Calculated properties

* wurtzite ZnO doped with 25% Mg on the cation sites, stress-free, Zn36Mg12O48 SQS supercell, one configuration: DFT-HSE06 (remark: not checked against measurements) squared thickness-mode coupling factor k_t² 9.7 %
* MoN in Pnma, neutral Mo vacancy, removed Mo referred to the pure element: r2SCAN+rVV10 on rescaled r2SCAN geometries (remark: not checked against measurements; the defect's cell may have distorted, which slightly raises its energy) defect formation energy 1.16 eV
* otherwise hydrogen-terminated Si(110) surface, loss peak (mostly the symmetric Si-H stretch of SiH3 bonded to Ge) in the infrared difference spectrum (after less before, reacting groups only, field normal to the surface, 20 cm-1 line width) of the step SiH3* → SiH* + H2(g) (at two bonded surface atoms (Ge-SiH3 and Ge-H)), in-plane cell area of 1.3 nm²: r2SCAN+rVV10 (remark: not checked against measurements; this method's intensities are noisy on Si and Ge, and weak ones by twofold or more; the product may have lower forms) equivalent single-line IR intensity of the bleach (peak-height basis, per cell) 30 km/mol
* gaseous ZnH(NEtMe), name: (ethylmethylamido)hydridozinc: B2GP-PLYP-D3(BJ)//ωB97X-D3(BJ) (remark: not checked against measurements; the ion is at best metastable) electron affinity E(optimized neutral) − E(optimized anion) -0.35 eV, VDE of the anion 0.50 eV
* pristine NiAl (110) facet, surface Ni atom (bonded to 6 Al and 4 Ni, and to C of the adsorbate; 0.1 Å below the adsorbate-free surface's top heavy atom; one of 2 alike) beside reacted GaEt3 (split into C4H10Ga (on Al and Ni) and C2H5 (on Al and Ni)), adsorbate coverage of 1.08 per nm²: PBEsol ΔSCF on r2SCAN+rVV10 geometries (remark: its lab check passed, but had no case like this; other products may be lower) Ni 2p3/2 binding energy (referenced to the Fermi level, calibrated to one measured line) 852.46 eV, XPS chemical shift of Ni 2p3/2 from the substrate component -0.41 eV
* cubic wolfram in #229, free-standing (100) slab, 0.48 nm thick,, 3 monolayers, 300 K, transport along [001]: RPBE on rescaled r2SCAN geometries (remark: not checked against measurements; functionals differ widely on its moments) ballistic electrical conductance per unit transverse length 10.9 G₀/nm, ballistic electrical conductance divided by cross-section area 1.76 ×10¹⁵ S/m², ballistic conductance per area normalized to the bulk value 1.95, bulk-normalized conductivity (CRTA, same τ as bulk) 1.31, ratio of majority-spin to total ballistic conductance 63 %
* GaN, layered hexagonal structure, planar layers (constrained), wz (0001) in-plane lattice, ε∥ = -1%: DFT-PBEsol (remark: not checked against measurements) lattice parameter a 3.151 angstrom, c 5.178 angstrom
* InGaZnO4 (amorphous, low density, 4.75 g/cm³), O atom (bonded to 1 In, 1 Ga and 1 Zn; 3.60 Å from the defect) at interstitial H (charge +1; as a hydroxyl; nearest metals Ga at 2.4 Å, Zn at 2.5 Å, Zn at 2.7 Å, Zn at 2.7 Å and Zn at 3.2 Å): DFT-r2SCAN (remark: such values missed their lab check; a learned potential made the glass) ¹⁷O quadrupole coupling C_Q (eQV_zz/h) 4.28 MHz, EFG tensor asymmetry 0.28
* amorphous In-Ga-Zn oxide (In:Ga:Zn = 4:2:3), Zn atom (bonded to 4 O; to 5 O without the defect; 2.43 Å from the defect) at an O vacancy holding one H (charge +1; as H on metal; the missing O was bonded to 3 In and 1 Zn; nearest metals In at 2.1 Å, In at 2.3 Å, Zn at 2.4 Å, In at 2.7 Å and Zn at 3.1 Å): DFT-r2SCAN (remark: not checked against measurements; a learned potential made the glass; without the cell's charged background, about 0.2 eV higher per unit of positive charge; with the core hole its sign may differ) initial-state Zn 1s binding energy relative to the average for zinc in the defect-free film 0.54 eV, initial-state contribution to the Zn 1s binding energy shift, referenced to the same atom with no defect present 0.64 eV
* CCHCHCC(C)O* → CCHCHC* + CCO* on Ir(111): RPBE//rev-vdW-DF2 intrinsic activation energy of the surface step, from the adsorbed reactant 0.82 eV
* the first intermediate in the aqueous cleavage of the Ge-H bond of Ge(GeH3)(OH)2-H (a cluster model of germanium) by OH⁻, 3 further explicit waters, etchant at 1 mol/L, associative path; at this point: adduct: ωB97M-V/SMD//B3LYP-D4 Ge(central)–H(leaving) Wiberg index 0.88, intrinsic atomic orbital (IAO) charge on the Ge center 1.04 e, partial charge on the leaving hydrogen from intrinsic atomic orbital analysis -0.14 e
* amorphous In-Zn-O with In:Zn = 1:5, Zn atom (bonded to 4 O; 3.45 Å from the defect) at interstitial H (charge +1; as a hydroxyl; nearest metals Zn at 2.5 Å, Zn at 2.5 Å, Zn at 2.6 Å, Zn at 2.7 Å and Zn at 2.8 Å): DFT-r2SCAN (remark: not checked against measurements; a learned potential made the glass; includes a lasting rearrangement of the glass; without the cell's charged background, about 0.2 eV higher per unit of positive charge; with the core hole its sign may differ) initial-state Zn 1s binding energy relative to the average for zinc in the defect-free film -0.03 eV, initial-state contribution to the Zn 1s binding energy shift, referenced to the same atom with no defect present -0.07 eV
* a-SiO2 with 4.1 OH/nm², reaction O-H* + O-WCl4* → (O)2WCl3* + HCl (later ligand exchange; following O-H* + WCl5 → O-WCl4* + HCl; the grafted W is bonded to one O and one OH of the surface), A = 1.45 nm² per surface cell: HSE06-D3(BJ)//r2SCAN+rVV10 with a ωB97M-V cluster correction (remark: not checked against measurements; one patch of a glass that a learned potential made) reaction energy with products at infinite separation 0.97 eV, E_rxn, adsorbed final state, no desorption 0.63 eV, desorption energy of the gaseous product 0.34 eV
* free-standing (100) slab of tetragonal (P42/nmc) ZrO2 with 8 cation layers, (a, b, c) = (3.6, 3.6, 5.2) Å for indexing, 2:1 F-for-O exchange on both faces, 1 O replaced per face per 37 Å² cell: one-shot HSE06 on r2SCAN+rVV10 orbitals and geometries (remark: this method missed its lab check; it may have no barrier to the lower form; only metastable; the k-mesh can miss a band edge) IP (bulk VBM, average of both sides) 9.00 eV
* O on N's site beside a vacancy of N in free-standing monolayer h-BN: DFT-HSE06 (remark: such sites, shapes and spins missed their lab check) overall spin moment when the charge is +2 0.0 Bohr magnetons, shortest O–B bond length, charge state +2 1.47 angstrom, q_Bader(O), charge state +2 -1.65 e, overall spin moment when the charge is +1 1 Bohr magnetons, shortest O–B bond length, charge state +1 1.44 angstrom, q_Bader(O), charge state +1 -1.65 e
* GaN with Si3N4 films on its polar faces, N atom (bonded to 3 Si at 1.66 to 1.78 Å; 2.6 Å from the defect's centre; 4.5 Å into the amorphous Si3N4 from the interface at the Ga face (0001) of GaN) at an N vacancy (charge +1; 5.5 Å into the amorphous Si3N4 from the interface at the Ga face (0001) of GaN) in a stack: PBEsol ΔSCF on HSE06 geometries (remark: atoms' shifts narrowly missed their lab check; one small model of the interface; includes this model's interface dipole) N 1s CLS vs. the mean BE in the defect-free GaN interior 0.02 eV, N 1s core-level shift in the initial-state approximation, relative to the average for atoms inside the GaN in the absence of the defect -0.70 eV, final-state shift ΔE_fin(N 1s) relative to the defect-free GaN interior mean 0.72 eV
* the aqueous cleavage of the Zr-N bond of ZrF3-NHZr(OH)3 (a cluster model of the oxidised surface of a nitride of Zr) by H2O2 (keeping its O-O bond), 3 further explicit waters, etchant at 1 mol/L, a path on which the metal first binds the new group: B3LYP-D4/C-PCM (remark: this method missed its lab check; the metal has fewer neighbors than in many solids, so may react far more easily than its film; the metal may hold too few waters; ωB97M-V's barriers on metals are below measured ones; forms with a further bridge, which can be much lower, were left out) free energy rise between the two structures that determine the ωB97M-V barrier (25 °C) 36.5 kJ/mol
* dissociation of adsorbed CH3OH into adsorbed CH3O and H on Ni/Si-terminated NiSi(010) (b < a < c setting): harmonic transition-state theory on optB88-vdW//rev-vdW-DF2 (remark: the same calculation in rev-vdW-DF2 missed its lab check on barriers) 200 °C forward rate constant, log10(k/s⁻¹) 12.7, 300 °C forward rate constant, log10(k/s⁻¹) 12.7, 400 °C forward rate constant, log10(k/s⁻¹) 12.7, log10 of the reverse rate constant in s⁻¹ at 300 °C, per site at unit coverages 2.8, log10 of the fraction of gas-phase collisions with the surface that lead to reaction at 300 °C 0.0
* bixbyite In2O3 in Ia-3, Ga on In's site next to interstitial O, charge +2, on the In site with 6 O at 2.13 to 2.23 Å, atom: In with 6 O at 2.10 to 2.59 Å, 3.5 Å from the defect: HSE06 ΔSCF on r2SCAN geometries (remark: such values missed their lab check, which had only other elements) In 3d BE shift referenced to the same crystallographic site in the pristine host 0.99 eV, In 3d XPS chemical shift vs. the mean of all indium sites in the defect-free crystal 1.00 eV
* fluorinated monoclinic HfO2(-111), with 18.3 F per nm², reaction Hf* + F* + Sn(acac)2(g) → Hf(acac)* + SnF(acac)(g) at a top Hf atom (originally bonded to already come out onto the surface, 6.3 Å from its site, and has 6 F), in a rebuilt form of the surface, 1.31 nm² cell: ωB97M-V//r2SCAN+rVV10 (remark: not checked against measurements; the surface has many rebuilt forms, and lower ones may exist; the surface is metastable, as it has a lower form) reaction energy for uptake of the ligand -1.23 eV
* gas-phase reaction WCl5(SMe2) → WCl5 + Me2S: ωB97M(2)//PBE0-D3(BJ) (remark: this method missed its lab check; spin-orbit coupling is treated only roughly) bond dissociation enthalpy at 298 K 99.2 kJ/mol
* lone magnesium atom on a free-standing one-layer h-BN membrane with a 21.8° pentagon/heptagon tilt grain boundary of the N-N bonded type, transition state for permeation through the layer: r2SCAN+rVV10 (remark: the highest hop lies on one face, not in the crossing) height relative to the layer mid-plane (negative below) 2.32 angstrom, electrons lost by Mg according to Bader charge analysis 0.64 e, local magnetic moment on the Mg atom from Hirshfeld partitioning 0.49 Bohr magnetons, M_tot 0 Bohr magnetons, shortest Mg–N interatomic distance 2.08 angstrom, E_def of the sheet 1.64 eV
* isolated neutral Si–Se atom pair, lowest electronic state found, relative to the separated-atom limit: scalar-relativistic CCSD(T) (remark: not checked against measurements) potential energy of interaction with the atoms 1.1 Å apart 53.64 eV, potential energy of interaction with the atoms 1.2 Å apart 34.27 eV, potential energy of interaction with the atoms 1.3 Å apart 20.56 eV, potential energy of interaction with the atoms 1.4 Å apart 10.99 eV, potential energy of interaction with the atoms 1.5 Å apart 4.496 eV, potential energy of interaction with the atoms 1.6 Å apart 0.213 eV
* adsorbed SiH on the (111) surface of nickel, in-plane cell area 0.85 nm²: r2SCAN+rVV10//rev-vdW-DF2 (remark: not checked against measurements) mean reaction energy per adsorbate for forming the adlayer from SiH4(g) and H2(g), at 1.2 nm⁻² -1.13 eV, mean reaction energy per adsorbate for forming the adlayer from SiH4(g) and H2(g), at 4.7 nm⁻² -1.30 eV, mean reaction energy per adsorbate for forming the adlayer from SiH4(g) and H2(g), at 7.1 nm⁻² -1.34 eV, mean reaction energy per adsorbate for forming the adlayer from SiH4(g) and H2(g), at 9.4 nm⁻² -1.36 eV, mean reaction energy per adsorbate for forming the adlayer from SiH4(g) and H2(g), at 11.8 nm⁻² -1.15 eV, mean reaction energy per adsorbate for forming the adlayer from SiH4(g) and H2(g), at 18.9 nm⁻² -0.28 eV